- LaRu2SiAs (I4mm), neutral As vacancy, 25-atom cell, from the pure elements: r2SCAN+SOC (remark: doubtful: it includes the strain energy of another functional's geometry) formation energy 4.71 eV
- ZnCoSb (F-43m), P-on-Sb substitution (PSb), 1 out of 8: DFT-PBEsol substitution energy -0.22 eV
- Zn6HfSc2(10-10) (P6/mmm), film thickness 12.9 Å: DFT (r2SCAN) mean distance to the nearest neighbour 2.627 Å, distance between the film's outermost nuclei 10.82 Å, shortest distance between two atoms 2.461 Å
- Co3Ta (I4/mmm), Pd-on-Co substitution (PdCo) (site 3 of 3), 1 out of 24: r2SCAN+rVV10 (remark: doubtful: the cells may be in different spin or electronic states, so their differences needn't come from the stated change) density of states within about 0.4 eV of the Fermi level 0.769 states/eV per atom, net spin moment of the cell 17.13 μB
- B2 AgLa: DFT (r2SCAN) density of states within about 0.2 eV of the Fermi level 0.871 states/eV per atom, mean Fermi velocity 5.195 10⁵ m/s
- Na2MnGeO4 (Pc), neutral Ge vacancy, 32-atom cell: DFT (LDA) net spin moment of the cell 16 μB, largest spin moment on one atom 3.711 μB
- Ti3Sn (I4/mmm), (100) surface, 4.0 Å film: DFT (r2SCAN) work function 3.92 eV
- Ta2MnS6 (C2/m), two-dimensional crystal, 2-layer slab: rVV10 density of states within about 0.2 eV of the Fermi level 0.279 states/eV per atom, spin polarisation near the Fermi level -63.98 %, largest spin moment on one atom 1.447 μB
- CaAs2 (P21/m), (010) surface, 9.4 Å film: WC work function 4.05 eV
- CuNi2Ti (P4/mmm), neutral Ni-on-Cu antisite (NiCu), 32-atom supercell: AM05 density of states within about 0.4 eV of the Fermi level 0.518 states/eV per atom
- Ga3Bi (P63/mmc), (10-10) surface, 11.4 Å film: DFT-PBEsol (remark: doubtful) surface energy 0.37 J/m²
- Al3CuNi2 (P4/mmm), Mn-on-Cu substitution (MnCu), 1 out of 4: BLYP (remark: doubtful) net spin moment of the cell 1.857 μB
- PtSiS (Pca2_1): hybrid DFT (HSE06) theoretical smallest direct gap 2.465 eV, hole mass (harmonic mean over directions) 0.369 m_e
- In4GaP5 (I-4m2): SevenNet-0 (machine-learned potential) bulk modulus 58 GPa
- Al6P5Sb (P3m1), Si-on-P substitution (SiP) (site 5 of 5), 1 out of 15: DFT (r2SCAN) theoretical widest gap near the Fermi level 0.300 eV, theoretical gap between filled and empty levels 0.000 eV
- NbTi2ZrN4 (P4mm), Sn-on-Ti substitution (SnTi) (site 1 of 2), 1 out of 8: PET-OMAD-S (machine-learned potential) substitution energy 5.97 eV
- hexagonal gadolinium oxide(11-20), film thickness 3.7 Å: HISS ionization potential 5.67 eV
- NiRh3(111) (Pm-3m), film thickness 8.6 Å: DFT (r2SCAN) density of states within about 0.2 eV of the Fermi level 1.088 states/eV per atom, spin polarisation near the Fermi level -40.94 %, largest spin moment on one atom 1.029 μB
- AgFeSc2(110) (P4/mmm), film thickness 6.6 Å: DFT (LDA) (remark: doubtful) density of states within about 0.2 eV of the Fermi level 1.071 states/eV per atom
- Pd2GeO6 (C2/m): SevenNet-0+D3(BJ) (machine-learned potential) formation energy -0.70 eV per atom
- RhCsSe2(11-20) (R3m), film thickness 7.8 Å: MS-PBEl ionization potential 3.04 eV
- MgZrRh (P4/nmm), In substituting for Mg, 1 in 18: TM (remark: doubtful: it includes the strain energy of another functional's geometry) substitution energy -0.32 eV
- Sn7CdO8 (Pmm2): r2SCAN+rVV10 theoretical band gap 0.00 eV
- InPd2Gd2(100) (P4/mbm), film thickness 3.8 Å: DFT (r2SCAN) net magnetic moment 2.96 μB per atom
- AuPdYMg, (110) slab, approximately 12 Å thick, with Cu on the outermost Au sites: DFT-PBEsol mean distance to the nearest neighbour 2.773 Å, height between the outermost atoms 9.702 Å, distance from a replaced site to the nearest atom of the rest of the film 2.662 Å
- AgAuZr2 (P4/mmm), neutral C interstitial (C_i), 32-atom supercell: DFT-PBEsol density of states within about 0.4 eV of the Fermi level 0.936 states/eV per atom
- rhombohedral BiAlO3 (R3c), As substituting for Al, 1 in 8: DFT (r2SCAN) onset of strong absorption (10 per μm) 4.036 eV, reflectance at 589 nm 17.94 %, refractive index at 589 nm 2.470, extinction coefficient at 589 nm 0.000, refractive index at 193 nm 2.395, extinction coefficient at 193 nm 1.763
- Ti2ZrBa3O9 (P-3m1), neutral Ti vacancy (VTi), 30-atom supercell: PBEsol+SOC net spin moment of the cell 3.996 μB, largest spin moment on one atom 0.592 μB, largest orbital moment on one atom, in size 0.003 μB
- RbMgCl3 (rubidium magnesium chloride) (P6_3/mmc), neutral Rb vacancy (VRb) (site 2 of 2), 40-atom supercell: MVS (remark: doubtful: the moment doesn't fit the electron count, so bands are partly filled on this k-mesh) theoretical widest gap near the Fermi level 6.246 eV, theoretical gap between filled and empty levels 0.000 eV
- Ru2YGeP (I4mm), neutral Ge vacancy (VGe), relative to the pure elements, supercell of 25 atoms: DFT-PBEsol formation energy 3.93 eV
- Sn2Ge3Te5(010) (Cm), film thickness 4.3 Å: hybrid DFT (HSE06) ionization potential 4.57 eV
- Cu2HgSiSe4 (Pmn21), Mo substituting for Cu, 1 in 8: hybrid DFT (HSE06) theoretical widest gap near the Fermi level 0.281 eV, theoretical gap between filled and empty levels 0.000 eV